First-principles data

When Nb6PdGa [Pm-3] is calculated with r²SCAN, the formation energy is -0.20 eV per atom.

We ran mBEEF on CaHfPt2 [P4/mmm] and found that its calculated band gap is 0.00 eV.

When 2H-gallium arsenide is calculated with GFN1-xTB (tight binding), the lowest optical phonon at the zone centre (negative if imaginary) is 46.99 cm⁻¹.

We ran LDA on SrAg2GeP [I4mm] and found that its volume is 19.4 Å³ per atom.

We ran r²SCAN on Sn3Si2C3 [Fmm2] and found that its density is 5.273 g/cm³, its mean distance to the nearest neighbour is 2.037 Å, its lattice constant a is 6.312 Å, its lattice constant b is 7.370 Å and its mean distance from the Sn site to its 4 nearest neighbours is 2.594 Å.

When YBS3 [C2/m] (+0.75% biaxial strain in the (001) plane) is calculated with DD-RSH-CAM, the calculated smallest direct gap is 2.868 eV.

We ran TM on TiRu2RhAl2 [Cmmm] (+2.4% strain along the [010] axis, no transverse cell relaxation) and found that its density of states within about 0.2 eV of the Fermi level is 0.398 states/eV per atom.

When Mg2NiPd [Fm-3m] is calculated with revTPSS, the formation energy is -0.34 eV per atom.

We ran r2SCAN+D3(BJ)-ATM on MgCd3Se4 [P-43m] and found that its mean electronic relative permittivity is 5.752, its long-wavelength refractive index (mean over directions) is 2.398 and its birefringence (extraordinary less ordinary index) is 0.000.

We ran GGA-PBEsol on Rb2InBiBr4Cl2 [P1] and found that its longitudinal speed of sound in a polycrystal is 2.334 km/s, its transverse speed of sound in a polycrystal is 1.101 km/s and its elastic Debye temperature is 110.5 K.

We ran LDA on Zr3SiSe [Cmcm] (+0.8% (001) biaxial strain) and found that its density of states within about 0.2 eV of the Fermi level is 0.658 states/eV per atom.

We ran HSE on Ca2Mg3Pd2 [C2/m] and found that its calculated band gap is 0.00 eV.